compound & case & method & remark & result \\
\hline
gaseous Rh(MeCp)⁺ & doublet, cation of: (methylcyclopentadienyl)rhodium & ωB97X-D3(BJ) & - & zero-point energy 3.040 eV \\
gaseous SiHEt⁺ & doublet, cation of: ethylhydridosilicon & ωB97X-D3(BJ) & - & zero-point energy 1.967 eV \\
gaseous SnF4(SMe2)⁺ & doublet, in loosely held pieces, cation of: (dimethyl sulfide)tetrafluorotin & ωB97X-D3(BJ) & - & zero-point energy 2.286 eV \\
gaseous BMe2Br & name: bromodimethylborane & ωB97X-D3(BJ) & - & zero-point energy 2.127 eV \\
gaseous AsH2(OH)⁻ & doublet, anion of: hydroxyarsine & ωB97X-D3(BJ) & more diffuse functions might bind the anion more; the ion is at best metastable & zero-point energy 0.701 eV; lowest harmonic vibrational wavenumber 89 cm⁻¹; highest ν$_{harm}$ 3807 cm⁻¹ \\
gaseous ReO2(NMe2) & name: (dimethylamido)dioxorhenium & ωB97X-D3(BJ) & - & zero-point energy 2.437 eV \\
gaseous Ga(OH2) & name: aquagallium & ωB97X-D3(BJ) & - & zero-point energy 0.621 eV \\
gaseous MoCl2⁻ & sextet, anion of: molybdenum dichloride & ωB97X-D3(BJ) & - & zero-point energy 0.045 eV \\
gaseous GaCl3(C2H4)⁺ & doublet, in loosely held pieces, cation of: trichloro(ethylene)gallium & ωB97X-D3(BJ) & DFT may falsely share the charge between the ion's pieces & zero-point energy 1.545 eV \\
gaseous In(CH2tBu)Cl2 & name: dichloro(neopentyl)indium & ωB97X-D3(BJ) & - & zero-point energy 4.149 eV \\
gaseous ZrCl2(NMe2)⁺ & singlet, cation of: dichloro(dimethylamido)zirconium & ωB97X-D3(BJ) & - & zero-point energy 2.321 eV \\
gaseous YCl3(CO)⁻ & doublet, anion of: carbonyltrichloroyttrium & ωB97X-D3(BJ) & - & zero-point energy 0.250 eV; highest ν$_{harm}$ 1946 cm⁻¹ \\